Formula  Space group  System  Method  Remark  Result
tetragonal As₄CdGeSiZn  No. 82  -  hybrid DFT (HSE06)  -  calculated widest band gap in the vicinity of the Fermi level 1.342 eV; calculated ε(lowest unoccupied) − ε(highest occupied) 1.342 eV
inverse spinel nickel ferrite  No. 74  chromium-on-nickel substitution (CrNi), 1-in-4 replacement  hybrid DFT (HSE06)  doubtful  calculated widest band gap in the vicinity of the Fermi level 1.515 eV; calculated ε(lowest unoccupied) − ε(highest occupied) 0.000 eV; net magnetic moment of the simulation cell (spin only) 40 μ_B; largest single-site spin moment (m_max) 4.174 μ_B